Computed values

formula, space group, case, theory, remark, result
4H-SiC, -, "Ni-on-Si substitution (Ni_Si), most stable configuration of each charge state", DD-r2SCAN, not checked against measurements, (-/2-) CTL above the VBM 2.46 eV; ∂(ε(-1/-2) − E_VBM)/∂P 12 meV/GPa; ∂(E_CBM − ε(-1/-2))/∂P -9 meV/GPa
isolated neutral Na–Te diatomic system, -, "lowest state found, referenced to the free atoms", scalar-relativistic LDA, not checked against measurements; the basis may hold a barely bound electron too tightly, interaction energy at a separation of 0.2 Å 10186.7 eV; interaction energy at a separation of 0.4 Å 2063.3 eV
H2O on suspended monolayer hexagonal BN, -, molecularly adsorbed at 0.74 per nm², RPBE-D3//r2SCAN+rVV10, not checked against measurements, ΔE_ads (negative means binding) -0.14 eV
Cl-terminated Si(001)-(2×1) under −3.0% in-plane strain, -, "reaction SiH4(g) + Cl* → H* + SiH3Cl(g) (exchange with a surface group; the two bonds swap partners) at a surface Si atom, surface cell area 2.22 nm²", r2SCAN+rVV10, not checked against measurements; includes a rearrangement after desorption, "overall activation energy, largest rise from any state to a later one, with desorption included 1.65 eV"
Nb, Im-3m, "free-standing 1.24 nm diameter [111] nanowire, 19 atoms per repeat, 300 K, current along the wire, by projection on atomic spheres", r2SCAN, "magnetic here, unlike the bulk, perhaps spuriously; functionals differ widely on its moments", "ballistic conductance projected onto the under-coordinated atoms, normalised to the total 75.0 %"
Y2CuGe6, Amm2, "r²SCAN geometry, b < a < c setting", r2SCAN + Boltzmann transport with a constant mean free path, not checked against measurements, "orbital contribution to the transverse MR ratio (3-axis avg., B·λ = 100 T·nm) 3.1 %; orbital contribution to the transverse MR ratio (3-axis avg., B·λ = 1000 T·nm) 82 %; longitudinal orbital MR (three-axis average, field × mean free path = 100 T nm) 1.0 %; longitudinal orbital MR (three-axis average, field × mean free path = 1000 T nm) 16 %"
gas-phase reaction SiH3OC(CF3)(CHC(CF3)(O)) → SiH2OC(CF3)(CHC(CF3)(O)) + H, -, -, r2SCAN+rVV10//PBE0-D3(BJ), -, molar enthalpy of reaction at 298 K 148.5 kJ mol⁻¹
cyclo[C(CH2CH3)(SiI2)CHCHCHCH] adsorbate on the Si-terminated IrSi(011) facet (axes b < a < c), -, -, rev-vdW-DF2, -, longest Si-I bond length in the adsorbate 2.59 Å
rutile-structured TiO2 with Ti-site co-substitution of 1 Al and 1 Ta per 8-f.u. supercell, -, "most stable configuration found, cell and ions fully relaxed, Cm symmetry, ideal rutile axes (a ≤ b)", PBEsol, not checked against measurements, "lattice parameter a 4.592 Å; unit-cell dimension b 4.592 Å; c 2.949 Å; cell volume per formula unit 31.10 Å³; maximum absolute deviation of the lattice angles α, β, γ from 90° 0.2 deg"
glassy InGaZnO4, -, "O atom (bonded to 3 In; 3.11 Å from the defect) (the lower in shift of 2 such) at an O vacancy holding one H (charge -1; as H on metal; the missing O was bonded to 1 In, 1 Ga and 1 Zn; nearest metals In at 1.5 Å, Ga at 1.6 Å, Ga at 2.6 Å, Ga at 3.5 Å and Ga at 3.6 Å)", r2SCAN, "not checked against measurements; a learned potential made the glass; the structure isn't a minimum in HSE06; metals trap two of the electrons, and in HSE06 such forms are almost never as stable as charge +1; without the cell's charged background, about 0.2 eV higher per unit of positive charge; with the core hole its sign may differ", "O 1s XPS binding energy shift (initial-state approximation) referenced to the mean of all O sites in the defect-free film -0.59 eV; O 1s BE shift (initial state only, same atom, defective minus pristine) -0.21 eV"
gas-phase reaction MoCl5(NHMe) → MoCl5 + NHMe, -, -, PBE0-D3(BJ), -, "Mo-L bond length in the reactant (L = leaving ligand, bound through N) 1.932 Å; total Wiberg-Mayer bond order to the leaving ligand 1.15; relaxed force constant of the breaking bond 299 N/m; net Bader charge on the leaving group in the reactant -0.11 e; De (frozen fragment geometries) 242 kJ mol⁻¹"
the reaction CH2C(O)CHCC* → CCCHCO* + CH2* on Ru(10-11), -, -, rev-vdW-DF2, -, "length of the breaking C-C bond at the TS 2.00 Å; ν_imag of the transition state (magnitude, slab frozen) 386 cm⁻¹; q_Bader(ads) at the TS -1.45 e; zero-point energy correction to the forward activation energy -0.13 eV"
gaseous SOBr2, -, name: thionyl bromide, binary-encounter-Bethe (BEB) theory on Hartree-Fock orbitals with an ωB97M-V threshold, not checked against measurements, electron-impact TICS at 12 eV 0.233 Å²; electron-impact TICS at 15 eV 1.71 Å²; electron-impact TICS at 20 eV 4.30 Å²; electron-impact TICS at 30 eV 7.89 Å²; electron-impact TICS at 50 eV 10.8 Å²; electron-impact TICS at 70 eV 11.4 Å²
GaAs, F-43m, under [111] uniaxial compressive stress, PBEsol, not checked against measurements; in r2SCAN an instability sets in before the peak, theoretical compressive strength at the first true-stress peak 19.5 GPa; compressive engineering strain at peak stress 18 %
MoSi2, I4/mmm, Mn-on-Si substitution (Mn_Si), r2SCAN, not checked against measurements, "formation energy relative to the most stable Mn site in the extreme Mo-rich limit, where a native defect has zero formation energy 0.00 eV; formation energy relative to the most stable Mn site in the extreme Si-rich limit, where a native defect has zero formation energy 5.26 eV; formation energy above that of the most favorable Mn site, for chemical potentials at the middle of their allowed range 0.83 eV"
amorphous Al2O3 with 7.2 OH per nm², -, "C atom (bonded to 4 C) of intact adsorbed tBuCOOH, coverage 0.90 per nm²", HSE06 ΔSCF on r2SCAN+rVV10 geometries, "not checked against measurements; one small patch, and a learned potential made the glass; the surface is metastable, as it has a lower form", core-level C 1s binding-energy shift (relative to C bonded to 4 C in gaseous tBuCOOH) 0.03 eV
the gas-phase dissociative electron attachment e⁻ + RhHCl → RhH + Cl⁻, -, -, PBE0-D3(BJ)//ωB97X-D3(BJ), not checked against measurements, thermochemical threshold at 0 K -0.35 eV
the reaction Mo((CH3)3CN)2(N(CH3)2)2(g) + 16/3 O3(g) → Mo(s) + 12 CO(g) + 15 H2(g) + 4 NO(g), -, -, RPBE//rev-vdW-DF2, "this method missed its lab check, putting depositions too far uphill", "reaction energy without zero-point or thermal corrections -9.65 eV; free energy of reaction, ΔGr, at 200 °C and a partial pressure of 1 bar for each gas -29.66 eV; free energy of reaction, ΔGr, at 300 °C and a partial pressure of 1 bar for each gas -33.09 eV; free energy of reaction, ΔGr, at 400 °C and a partial pressure of 1 bar for each gas -36.52 eV"
the aqueous equilibrium [In(H2O)6]³⁺ + C4H4O4²⁻ ⇌ [In(C4H5O4)(OH)(H2O)4]⁺ + H2O, -, "ligand, in any protonation state: succinate", PBE0-D3(BJ)/SMD//B3LYP-D4 with no outer waters, the same calculation in ωB97M-V/SMD missed its lab check; the method's mean absolute error on like measurements is 8.8 log units, log10 K_assoc at T = 25 °C 20.4
loss of SH from As(SH)3 to give As(SH)2 in the gas phase, -, -, CCSD(T)//ωB97X-D3(BJ), not checked against measurements, D_0 2.43 eV
gas-phase silylation Ru(acac)2(CO)2 + Si2H6 → Ru(SiH3)(acac)(CO)2 + SiH3OC(CH3)(CHC(CH3)(O)), -, acac: acetylacetonate, r2SCAN-D4//ωB97X-D3(BJ), "not checked against measurements; part of the path wasn't followed, so the barrier may be higher; a far lower saddle may exist", ΔH‡(298 K) relative to separated reactants on the singlet surface 138.6 kJ mol⁻¹
alpha-quartz SiO2, P3221, "pair made of an As-on-Si substitution and a P-on-Si substitution (As_Si–P_Si), charge -1, spin 1/2, about C1 symmetry, nucleus: Si with 4 O at 1.59 to 1.63 Å, 3.11 Å from the atom with the most spin", HSE06, this charge is never the stable one; the isotropic part lacks core polarization, ²⁹Si A-tensor principal component of least magnitude -13.3 MHz; median-magnitude eigenvalue of A(²⁹Si) -13.5 MHz; silicon-29 hyperfine interaction along the principal axis of strongest coupling -17.3 MHz
amorphous indium gallium zinc oxide with an atomic ratio of In:Ga:Zn = 1:2:1, -, "O atom (bonded to 1 Ga and 2 Zn; 3.42 Å from the defect) at interstitial H (charge -1; as H on metal; nearest metals Zn at 1.6 Å, In at 2.2 Å, Ga at 2.2 Å, Ga at 3.3 Å and Zn at 3.6 Å)", r2SCAN, "not checked against measurements; a learned potential made the glass; usually not the lowest form at this charge; includes a lasting rearrangement of the glass; without the cell's charged background, about 0.2 eV higher per unit of positive charge; with the core hole its sign may differ", "O 1s XPS binding energy shift (initial-state approximation) referenced to the mean of all O sites in the defect-free film 0.00 eV; O 1s BE shift (initial state only, same atom, defective minus pristine) 0.19 eV"
reaction Rh(acac)(cod)* + O* → Rh(CH3C(O)CHC(CH2)O)(cod)* + OH* on Rh(211), -, "acac: acetylacetonate, cod: 1,5-cyclooctadiene", r2SCAN+rVV10//rev-vdW-DF2, this method puts whole depositions too far uphill; the slab's lower magnetic state isn't used, reaction energy for separately adsorbed reactants and products -1.38 eV